Calculated properties

r2SCAN run on LiNbO3-type ZnTiO3 in R3c, Ir substituting for Zn, 1 in 8 finished: lattice constant a = 5.081 Å, lattice constant c = 13.82 Å, mean distance from the doped site to its 6 nearest neighbours = 2.066 Å, change in volume per atom = 0.444 %
PET-OMat-S (machine-learned potential) run on ZrTiCo2Ni12 in I4/mmm finished: elastic Debye temperature = 445.7 K
r2SCAN run on Au3Sb2 in R-3m, #166, gallium dopant on an antimony site, substituted fraction x = 1/14 finished: substitution energy = -0.16 eV
rVV10 run on PdV2S2Se4 in C2/m, #12, neutral vanadium monovacancy, 27-atom simulation cell finished: mean outward shift of the defect site's first shell of neighbours = 0.069 Å, largest shift of a host atom = 0.826 Å
optB88-vdW run on Ag2In5Sn in Cm, #8, (0 1 0) surface, 6.4 Å thick film (remark: doubtful) finished: density of states within about 0.2 eV of the Fermi level = 0.351 states/eV per atom
SOGGA11 run on MgAu5Ag2 in C2/m, #12, neutral magnesium monovacancy, 32-atom supercell, elemental reference states (remark: doubtful: it includes the strain energy of another functional's geometry) finished: formation energy = 2.17 eV
HSE06 run on CaCo2P2 in P4/nmm, #129, (1 0 0) surface, 15.4 Å thick film finished: calculated band gap = 0.00 eV
HISS run on Zr2TiN2 in C2/m, #12, (0 1 0) surface, 4.6 Å thick film finished: density of states within about 0.2 eV of the Fermi level = 0.357 states/eV per atom
r2SCAN+rVV10 run on Ti6CoSe2 in P31m, #157, neutral titanium monovacancy (11-fold site), 27-atom supercell, elemental reference states (remark: doubtful: it includes the strain energy of another functional's geometry) finished: formation energy = 1.88 eV
HSE06 run on Zn2SiO4 phase II, selenium dopant on a silicon site, substituted fraction x = 1/6 finished: calculated widest gap near the Fermi level = 2.813 eV, calculated gap between filled and empty levels = 2.813 eV; vs experimental value: undoped Zn2SiO4 (willemite, R-3): band gap 5.4 eV
mTASK run on ZrSb in Cmcm, #63, (0 1 0) surface, 15.6 Å thick film finished: density of states within about 0.2 eV of the Fermi level = 0.563 states/eV per atom
HSE06 run on Zr4Ni7Ge6 in Im-3m, #229, antimony dopant on a germanium site, substituted fraction x = 1/12 finished: density of states within about 0.4 eV of the Fermi level = 0.604 states/eV per atom